Computed values

Calculations on Mn3FeAl6 (Amm2) with PBEsol+DMFT yield a largest lasting moment of a d shell in the paramagnet of 1.566 μB, a largest instantaneous moment of a d shell of 2.338 μB and a mass enhancement of the quasiparticles of 2.709.